First-principles data

ordered HfS₁.₅Se₀.₂₅Te₀.₂₅ (#156) / LAK / calculated band gap: 0.0 eV
hexagonal WC (#187), -1.5% strain applied along the [11-20] axis / DFT-PBEsol / calculated band gap: 0.0 eV; vs measured: unstrained WC (P-6m2): band gap 0 eV (a metal, no gap)
Na₃CaYTe₄ (#215) / GW (G0W0 from PBEsol) / calculated band gap: 3.5 eV
V₂Sn (#139), (001) biaxial strain, ε = +4.5% / DFT-HSE06 / calculated band gap: 0.0 eV